Computed values

Formula; Symmetry; System; Functional; Remark; Result
3C-SiC; F-43m; Ni on C's site, neutral; r2SCAN meta-GGA; -; off-center displacement of Ni 0.30 angstrom
otherwise hydrogen-terminated Si(001) 2x1 surface with rebonded SB-type steps; -; reaction Si3H8(g) → Si2H5* + SiH3* (dissociative adsorption) at two neighbouring rebonded atoms at a step's foot (bare Si and bare Si), periodic surface cell, 4.73 nm²; transition-state theory on rev-vdW-DF2//r²SCAN+rVV10; "r2SCAN+rVV10 missed its lab check on barriers; a barrierless path may exist"; "log rate (base 10, s⁻¹ per free site) with the gas at 1 Torr as the initial state, at 400 °C 4.4; log rate (base 10, s⁻¹ per free site) with the gas at 1 Torr as the initial state, at 600 °C 3.6; log rate (base 10, s⁻¹ per free site) with the gas at 1 Torr as the initial state, at 800 °C 3.2; log rate (base 10, s⁻¹ per free site) with the gas at 1 Torr as the initial state, at 1000 °C 3.0; log10 k (s⁻¹) for barrier crossing from the adsorbed state, 400 °C 11.6; log10 k (s⁻¹) for barrier crossing from the adsorbed state, 600 °C 11.7"
oxidative addition CuCl(g) + HCl(g) → CuHCl2(g); -; -; ωB97X-D3(BJ); "a species has a lower, rearranged form; a species is a high-lying triplet, not what would really form"; Cu Hirshfeld charge (product) 0.50 e
amorphous 1:2:1 indium-gallium-zinc oxide; -; Ga atom (bonded to 4 O at 1.80 to 1.91 Å), quenched structure 2, no defects; r²SCAN with semicore states; "such values missed their lab check; a learned potential made the glass"; NQCC C_Q for Ga-71 22.6 MHz
elementary step SiF2* + * → SiF* + F* on Ru(0001); -; -; harmonic transition-state theory on rev-vdW-DF2; this method missed its lab check on barriers; "log10 of the forward rate coefficient in s⁻¹ at 200 °C 2.5; log10 of the forward rate coefficient in s⁻¹ at 300 °C 4.3; log10 of the forward rate coefficient in s⁻¹ at 400 °C 5.5; log10 of the reverse rate coefficient in s⁻¹ per surface site at 300 °C, for unit coverages of the reacting species 9.2; log10 γ at 300 °C, γ = reaction probability per gas-surface collision 0.0"
melt-quenched amorphous InGaZnO4 (quench rate 270 K/ps); -; "Zn atom (neighbours O at 1.86, 1.88 and 1.89 Å; nearest metal Zn at 3.09 Å; 2.22 Å from the defect) at an O vacancy (charge +2; the missing O was bonded to 1 Ga and 2 Zn; nearest metals Zn at 2.2 Å, Zn at 2.4 Å, Ga at 2.5 Å, Ga at 2.7 Å and Ga at 2.7 Å)"; HSE06 ΔSCF on r²SCAN geometries; "not checked against measurements; a learned potential made the glass; includes a lasting rearrangement of the glass; without the cell's charged background, about 0.2 eV higher per unit of positive charge"; core-electron binding energy shift ΔCEBE of Zn 2p from the Zn mean in the defect-free film 0.33 eV
interstitial H in amorphous In-Ga-Zn oxide (In:Ga:Zn = 2:2:1); -; 168-atom sample no. 8, Fermi level at the conduction band minimum, against ½H2; DD-PBE0; "a learned potential made the glass; not checked against measurements"; "formation energy at the most stable site in charge state +1 -0.49 eV; formation energy at the most stable site in charge state -1 (hydride only at charge -1) 0.25 eV; defect formation energy at the lowest-energy site (q = -1, OH beside two trapped electrons) -0.08 eV"
cyclo-CH(SiCl)CHCHCHCH_ads at the Co/Si-terminated CoSi(100) surface; -; -; rev-vdW-DF2; -; "nearest surface Co distance from adsorbate Cl 2.50 angstrom; nearest surface Co distance from adsorbate Si 2.27 angstrom; shortest Si(adsorbate)–Si(surface) bond length 2.64 angstrom; nearest surface Co distance from adsorbate C 2.12 angstrom; d(Cl–Si) in the adsorbate 2.25 angstrom; d(Si–C) in the adsorbate 1.95 angstrom"
the gas-phase reaction B(OiPr)3 + H2O → B(OH)(OiPr)2 + iPrOH; -; -; PBE0-D3(BJ); not checked against measurements; "reaction enthalpy at 298 K 5.7 kJ mol⁻¹; reaction entropy at a temperature of 298 K and a pressure of 1 bar 44 J/(mol K)"
scandium replacing aluminum paired with a vacancy of nitrogen at the 180-degree domain wall on (11-20) in wurtzite AlN; -; one defect pair per 107 Å² of armchair inversion boundary, overall charge +1, nonpolar parent-cell positions (0.333, 0.667, 0) and (-0.333, 0.333, 0); LDA on r²SCAN+rVV10 geometries; "not checked against measurements; uncorrected for its images' field, which can attract the wall"; "defect–domain-wall binding energy (positive = attractive) 0.309 eV; defect energy offset between the two domains, magnitude 0.000 eV"
a-Ga-Zn-O (cation ratio Ga:Zn = 2:1); -; "Ga atom (with a share of the trapped electrons; neighbours O at 1.85, 1.88 and 1.93 Å; nearest metal Ga at 2.64 Å; 1.61 Å from the defect) at an O vacancy (charge 0; the missing O was bonded to 3 Ga; nearest metals Ga at 1.4 Å, Ga at 1.6 Å, Ga at 2.3 Å, Zn at 3.2 Å and Ga at 3.3 Å)"; LAK on r²SCAN geometries; "such values missed their lab check; a learned potential made the glass"; "NQCC C_Q for Ga-71 -20.0 MHz; electric-field-gradient (EFG) asymmetry η 0.38"
one Cr atom on a perfect hexagonal SiO2 bilayer sheet without a substrate; -; -; rev-vdW-DF2 on r²SCAN+rVV10 geometries; not checked against measurements; cross-layer diffusion barrier starting at the landing site 0.62 eV